polar orthorhombic (Pca21) HfO2 with Y on 12.5% of the cation sites and compensating vacancies on 3.12% of the O sites, clamped to the polar phase's (111) plane at -2% biaxial strain, in its own lowest orientation, one quasi-random Hf28Y4O62 cell | r2SCAN+rVV10 | volume per cation site 33.25 Å3 | average in-plane normal stress, (σ1 + σ2)/2, tension positive -6.2 GPa
beta-Si3N4 (P63/m, #176), O_i–Hf_Si center, charge -1, spin 1/2, about C1 symmetry, nucleus: N with 3 Si at 1.71 to 1.72 Å, 4.31 Å from the atom with the most spin | HSE (remark: this charge is never the stable one) | local p-channel spin population (PAW-sphere projection) 0.010 electrons
ZrSi2 (Cmcm, #63), B bound to the Zr vacancy, B next to 3 Si and 1 Zr, host Si displaced off the lattice sites, including the vacancy's formation, B taken from α-rhombohedral B, removed Zr referred to the pure element | r2SCAN+rVV10 on rescaled r2SCAN geometries (remark: not checked against measurements) | solution energy E_sol excluding zero-point energy 4.66 eV
In_4/(2×1)-O/Mo(110) (θ_O = 0.5 ML, O at 3-fold hollow sites), lowest form found, unreacted with the surface | r2SCAN+rVV10 (remark: this method missed its lab check) | island binding energy per atom with respect to well-separated adatoms (> 0 if bound) 0.09 eV | detachment energy of one atom to an isolated adatom 0.02 eV | average binding energy per atom of the supported cluster, free-atom reference (positive = bound) 2.83 eV | fragmentation energy into adsorbed clusters of 2 and 2 atoms 0.01 eV
hydroxylated hexagonal La2O3(0001), with 10.0 OH per nm², surface O atom (bonded to 3 La, and to Zr of the adsorbate; 0.4 Å below the adsorbate-free surface's top heavy atom) beside the adsorbed product of the step O-Zr(C5H5)(NMe2)2* + H2O → O-Zr(C5H5)(NMe2)(OH)* + HNMe2 (earlier: ZrCp(NMe2)3 binds at O-H and loses NMe2 as HNMe2), coverage 0.83 per nm² | r2SCAN+rVV10 (remark: one of several forms of this termination; the surface is metastable, as it has a lower form; the product may have lower forms) | smallest bond length d(O–La) 2.38 Å | longest O–La bond 2.88 Å | O–Zr bond length to the adsorbate 1.98 Å
supported Nb cluster (6 atoms) on clean TiO2(110) in the rutile structure, lowest heaped or upright form | r2SCAN+rVV10 (remark: depends on the slab's thickness) | shortest Nb-Nb distance in the cluster 2.15 Å | nearest-neighbor distance to a surface O atom 2.03 Å | sum of the Bader charges of the cluster atoms 3.39 e | Hirshfeld-partitioned net spin moment on the supported cluster 0.0 Bohr magnetons | metal–support adhesion energy of the whole cluster, with the free cluster held in its adsorbed shape (positive if bound) 14.12 eV
AlN(0001) surface precovered with 3/4 ML OH and 1/4 ML H2O atop Al, with 6.0 HF per nm² then adsorbed, 1.00 nm² cell | HSE06//r2SCAN+rVV10 (remark: a rebuilt layer, which a real surface needn't reach; the polar slab has an unscreened field; the starting surface has a lower form) | Ev of the slab's upper half relative to E_vac -8.85 eV
reaction intermediate (Al(CH3)3 + SiHCl → Al(SiHClCH3)(CH3)2, insertion, gas phase), singlet, with both the old and the new bonds, off the path | PBE0-D3(BJ)//ωB97X-D3(BJ) (remark: not checked against measurements) | enthalpy at 298 K with respect to the infinitely separated reactants -120.6 kJ/mol
ZrO2 (P42/nmc, #137), cleavage fracture on (100) planes, tetragonal structure, cut between atomic planes 1.80 Å apart, with Zr and O outermost on both sides | r²SCAN | cohesive stress at a rigid separation of 0.15 Å 20.5 GPa | cohesive stress at a rigid separation of 0.3 Å 30.1 GPa | cohesive stress at a rigid separation of 0.45 Å 33.2 GPa | cohesive stress at a rigid separation of 0.49 Å 33.3 GPa | cohesive stress at a rigid separation of 0.6 Å 32.5 GPa | cohesive stress at a rigid separation of 0.8 Å 28.9 GPa
a single B adatom on Au(111) | GGA-PBEsol (remark: the same calculation in r2SCAN+rVV10 missed its lab check on barriers) | adatom migration barrier for hopping in the most favourable direction 0.184 eV
reaction Ti(CH3CH(CH3)O)4(g) + Al(C2H5)3(g) → TiAl(s) + 15/4 CH3CH(CH3)OH(g) + 1/4 CH3CHCH2(g) + 23/8 C2H4(g) + 1/4 CO(g) | ωB97M-V with measured sublimation enthalpies and rev-vdW-DF2's formation energy of the solid (remark: this method missed its lab check) | ΔrH(298 K) 5.70 eV
the reaction HI* → H* + I* on Al/Rh-terminated RhAl(110) precovered with 4.9 I per nm², 1.01 nm² cell | rev-vdW-DF2 (remark: this method missed its lab check on clean surfaces' barriers; a lower path, on which other bonds change too, may exist) | activation barrier for the back reaction starting from separately adsorbed products 1.45 eV | apparent activation energy relative to the gas-phase reactant 0.05 eV
monoclinic HfO2 (P21/c), Nb on Hf's site next to S on O's site, charge 0, spin 1/2, on the O site with 3 Hf at a mean 2.08 Å, about C1 symmetry, nucleus: S with 1 Nb at 2.31 Å and 2 Hf at 2.38 to 2.53 Å, part of the defect, 2.31 Å from the atom with the most spin | PBEsol on HSE06 geometries (remark: the isotropic part lacks core polarization) | isotropic component of the sulfur-33 hyperfine interaction -5.05 MHz | ³³S axial hyperfine coupling constant b (where A∥ = a + 2b) 1.96 MHz
Ga2O3 with an amorphous structure, O atom (bonded to 3 Ga; 3.41 Å from the defect) at interstitial H (charge +1; as a hydroxyl; nearest metals Ga at 2.3 Å, Ga at 2.4 Å, Ga at 2.4 Å, Ga at 2.5 Å and Ga at 2.9 Å) | HSE06 on r2SCAN geometries (remark: such values missed their lab check; a learned potential made the glass) | ¹⁷O QCC (C_Q) 6.15 MHz
Ta2C (P-3m1, #164), vacancy-mediated migration of chromium, on Ta's site, paired with a vacancy of Ta | r²SCAN (remark: not checked against measurements; activation energies built on it missed their lab check) | migration barrier within the (001) plane 3.29 eV | Em (3D), upper bound 4.83 eV | highest saddle-point energy for solute jumps, relative to the most stable solute–vacancy pair 2.59 eV
amorphous oxide of Ga and Zn in the atomic ratio 5:1, O atom (neighbours Ga at 1.80 Å (which has 4 O), Ga at 1.92 Å (6 O), Zn at 1.95 Å (4 O)), defect-free, quenched sample 7 | r2SCAN ΔSCF (remark: not checked against measurements; a learned potential made the glass) | O 1s core-level binding energy shift relative to the O average in the defect-free film -0.34 eV
amorphous ZrF4, ligand transfer F* + Si(CH3)4 → CH3* + SiF(CH3)3, which hands CH3 to a top Zr atom (originally bonded to 6 F), 1.39 nm² cell | RPBE//r2SCAN+rVV10 (remark: r2SCAN+rVV10 missed its lab check on barriers; one site of one small amorphous model) | intrinsic activation energy (relative to the adsorbed reactant) 2.01 eV | TS energy relative to separated reactants 2.35 eV | reverse activation energy from the adsorbed products 1.43 eV | maximum energy climb along the path through desorption, from any state to a later one 2.35 eV
clean W(110) surface, one impact of a neutral 25 eV Xe atom, incident along the normal, aimed at a point 0.1 Å from the highest W atom, on a line that passes 0.10 Å from W at the top and 1.48 Å from W 2.1 Å below the top, slab at 0 K, depths below the host's highest atom, negative above it | r2SCAN molecular dynamics (remark: one trajectory, not a mean) | kinetic energy carried by the projectile 76.6 fs into the trajectory 1.61 eV | kinetic energy carried by the projectile 111.5 fs into the trajectory 2.39 eV | kinetic energy carried by the projectile 147.4 fs into the trajectory 2.61 eV | kinetic energy carried by the projectile 183.4 fs into the trajectory 2.62 eV
one Sb adatom at the triangular-microfaceted B step of the Rh(111) surface | transition-state theory on PBEsol (remark: the same calculation in r2SCAN+rVV10 missed its lab check on barriers; the prefactor is assumed, and may be tenfold off) | single-path rate of adatom descent at the step via atomic exchange at 25 °C 1100 s⁻¹ | single-path rate of adatom descent at the step via atomic exchange at 100 °C 81000 s⁻¹ | single-path rate of adatom descent at the step via atomic exchange at 250 °C 1.1e+07 s⁻¹ | single-path rate of adatom descent at the step via atomic exchange at 400 °C 1.6e+08 s⁻¹
Si0.5Ge0.5(100) surface with OH bound to the Si atom and H to the Ge atom of each dimer, on alternating sides of the row, C atom (in C2H6Al; bonded to 3 H and Al; one of 2 alike) of reacted AlMe3 (split into C2H7AlO (with OH from the slab, with no bond to the surface) and CH3 (on Si)), coverage 0.82 per nm² | r2SCAN on r2SCAN+rVV10 geometries (remark: one random arrangement of the alloy; other products may be lower) | Bader effective charge of carbon in the ground state -0.73 e | QTAIM charge of C in the presence of the core hole, including the hole's charge -1.38 e | Bader electron gain ΔN of the adsorbate in response to core ionization (overestimates the transferred charge) 0.15 | spread of initial-state C 1s binding-energy shifts over like sites (maximum minus minimum) 0.12 eV
MgO, Ti_Mg–Al_Mg center, charge 0, spin 3/2, about C2v symmetry, nucleus: Mg with 6 O at 2.09 to 2.33 Å, 2.95 Å from the atom with the most spin, mean of 2 alike | PBEsol on HSE06 geometries (remark: not a gapped ground state in this method) | ²⁵Mg nuclear quadrupole coupling constant 5.93 MHz | spin density integrated over the atom's Voronoi cell 0.035 electrons
CuI + SiHCl3 → Cu(SiCl3) + HI (silylation, gas phase) | PBE0-D3(BJ)//ωB97X-D3(BJ) (remark: not checked against measurements) | 298 K reaction enthalpy 87.6 kJ/mol
interstitial H in amorphous In-Al oxide (In:Al = 2:1), charge +1, as a hydroxyl whose O is bonded to Al at 1.98 Å, In at 2.12 Å, with the next O 1.96 Å from H | r²SCAN (remark: a learned potential made the glass; this method's wavenumbers just missed their lab check) | O-H stretching frequency in the harmonic approximation 3562 1/cm | oxygen–hydrogen bond length 0.974 Å | Bader charge of H 0.60 e
In2O3 with an amorphous structure, O atom (bonded to 4 In; 3.61 Å from the defect) at interstitial H (charge -1; as a hydroxyl; nearest metals In at 2.6 Å, In at 2.7 Å, In at 2.8 Å, In at 3.5 Å and In at 3.6 Å) | HSE06 on r2SCAN geometries (remark: such values missed their lab check; a learned potential made the glass; the structure isn't a minimum in HSE06; it may ionize in a larger cell; metals trap two of the electrons, and in HSE06 such forms are almost never as stable as charge +1; includes a lasting rearrangement of the glass; the sign means little, as η is near 1) | ¹⁷O QCC (C_Q) -2.61 MHz
SiBrI adsorbed on Mo/Si-terminated tetragonal MoSi2(110) | optB88-vdW//rev-vdW-DF2 (remark: the same calculation in rev-vdW-DF2 missed its lab check; some starts fell apart, so it may be short-lived) | formation energy relative to HBr(g), SiH4(g), HI(g) and H2(g) -3.38 eV
amorphous In-Ga-Zn oxide (In:Ga:Zn = 10:1:1), O atom (of those within 4 Å) whose 1s level changes most at an O vacancy holding one H (charge -1; with two electrons trapped on metals) | LAK ΔSCF on r2SCAN geometries (remark: not checked against measurements; a learned potential made the glass; without the cell's charged background, about 0.2 eV higher per unit of positive charge; most sites may ionize in a larger cell; some sites aren't minima in HSE06; some sites include a lasting rearrangement of the glass; most sites are probably less stable than at charge +1) | mean O 1s core-level binding-energy shift over 23 sites (relative to the O mean in the defect-free film) -0.15 eV | O 1s core-level shift (CLS) from the mean O 1s BE of the defect-free film, minimum across 23 sites -0.80 eV | maximum ΔEB(O 1s) over 23 sites, referenced to the mean for O in the defect-free film 0.54 eV | O 1s XPS binding energy shift from the oxygen average of the defect-free film, mean of the 4 sites coordinated to 2 In and 1 Ga -0.02 eV | O 1s XPS binding energy shift from the oxygen average of the defect-free film, mean of the 4 sites coordinated to 2 In and 1 Zn -0.54 eV | O 1s ⟨ΔEb⟩ over the 4 sites with bonds to 3 In (zero at the mean O binding energy of the film without defects) -0.25 eV
Ru2Al3 (I4/mmm), free-standing 0.63 nm diameter [100] nanowire, 7 atoms per repeat, as Al4Ru3, 300 K, current along the wire | r²SCAN (remark: not checked against measurements; magnetic here, unlike the bulk, perhaps spuriously; its moments gain little, and may vanish with more k-points) | ballistic conductance for a Fermi level shift of -0.2 eV 5.69 G₀ | ballistic conductance for a Fermi level shift of -0.1 eV 5.01 G₀ | ballistic conductance for a Fermi level shift of +0.1 eV 3.23 G₀ | ballistic conductance for a Fermi level shift of +0.2 eV 2.85 G₀
O vacancy near the amorphous La2O3/amorphous HfO2 interface, 0.5 Å into the amorphous HfO2 from interface 1, at a site bonded to 2 Hf + 2 La | HSE (remark: one site in one model; the glass itself may hold the carrier; this method missed its lab check) | defect level (0/-1) above EV of a-La2O3 4.29 eV | conduction band minimum of amorphous La2O3 minus the (0/-1) charge transition level 0.43 eV | defect level (0/-1) above EV of a-HfO2 4.97 eV | conduction band minimum of amorphous HfO2 minus the (0/-1) charge transition level 0.58 eV | defect level (-1/-2) above EV of a-La2O3 4.41 eV | conduction band minimum of amorphous La2O3 minus the (-1/-2) charge transition level 0.32 eV
ordered AlSb0.75As0.25 (P-43m, #215), K_i defect, an ordered alloy, in the growth that favours it most, with chemical potentials relative to the elements of -0.99 eV for K | r2SCAN+rVV10 with HSE06 band edges (remark: a lower state may be missing; not checked against measurements) | energy of formation for net charge +1 with the electron chemical potential at the VBM 1.38 eV | midgap formation energy 2.10 eV
WO2Cl2/CH3-covered tetragonal WSi2(112) (Si-terminated, 4.8 CH3/nm²), 1.24 nm² cell | rev-vdW-DF2 (remark: a rough estimate, and no saddle) | energy required to push the molecule through the adsorbed layer, relative to the gas 0.41 eV
deposition of one formula unit of solid HfSi from one HfI4(g) and 5 SiHCl3(g), releasing 4 SiCl3I(g), H2(g) and 3 HCl(g) | r2SCAN+rVV10//rev-vdW-DF2 (remark: this method missed its lab check, putting depositions too far uphill) | reaction energy from total electronic energies 3.48 eV | ΔG_rxn (200 °C, each gas at 1 bar) 2.40 eV | ΔG_rxn (300 °C, each gas at 1 bar) 2.19 eV | ΔG_rxn (400 °C, each gas at 1 bar) 1.98 eV
amorphous Ga-Zn oxide (Ga:Zn = 2:1), Ga atom (bonded to 4 O; 2.54 Å from the defect) at interstitial H (charge -1; as a hydroxyl; nearest metals Ga at 2.3 Å, Zn at 2.4 Å, Ga at 2.5 Å, Ga at 2.5 Å and Zn at 2.7 Å) | r²SCAN (remark: such values missed their lab check; a learned potential made the glass; metals trap two of the electrons; includes a lasting rearrangement of the glass) | ⁷¹Ga NMR quadrupolar coupling parameter C_Q 13.1 MHz | quadrupole asymmetry parameter η 0.67